Computed values

According to r²SCAN+rVV10, trigonal Sn₄Se₃I₂ [P-3m1] has a magnetic moment of 0.00 μ_B/atom.

At the optB86b-vdW level, orthorhombic TlInBr₂ [Pmmn] shows a magnetic moment of 0.00 μ_B/atom.

At the DFT (PBEsol) level, tetragonal Os₂Be [I4/mmm] shows a magnetic moment of 0.00 μ_B/atom.

At the DFT (r2SCAN) level, hexagonal CaPt₃Au₂ [P6/mmm] shows a magnetic moment of 0.00 μ_B/atom.

According to DFT (r2SCAN), Ba2PtTiO6 [Fm-3m] has a magnetic moment of 0.00 μ_B/atom.

At the hybrid DFT (HSE06) level, hexagonal manganese(II) sulfide [P6₃mc] shows a magnetic moment of 0.00 μ_B/atom.

At the r²SCAN+rVV10 level, perovskite potassium copper fluoride [I4/mcm] shows a magnetic moment of 0.00 μ_B/atom.

According to r²SCAN+D4, rhombohedral germanium dibromide [R-3m] has a magnetic moment of 0.00 μ_B/atom.

At the DFT (r2SCAN) level, tetragonal LiIrPtIn₄ [P4/mmm] shows a magnetic moment of 0.00 μ_B/atom.

At the DFT (r2SCAN) level, cubic YMg₂Pt [Fm-3m] shows a magnetic moment of 0.00 μ_B/atom.

According to DFT (r2SCAN), tetragonal AgLaTe₂ [P-42₁m] has a magnetic moment of 0.00 μ_B/atom.

According to DFT (r2SCAN), CsCl-type HoMg (remark: 4f moments left out) has a magnetic moment of 0.00 μ_B/atom.

At the DFT (r2SCAN) level, tetragonal V₂Ru [I4/mmm] shows a magnetic moment of 0.00 μ_B/atom.

According to DFT (r2SCAN), trigonal potassium pentavanadate [P31m] has a magnetic moment of 0.00 μ_B/atom.

According to DFT (r2SCAN), monoclinic BaPbBr₂Cl₂ [Pc] has a magnetic moment of 0.00 μ_B/atom.

According to DFT (r2SCAN), PaSc2Zr4Ir3 [P4/mbm] has a magnetic moment of 0.00 μ_B/atom.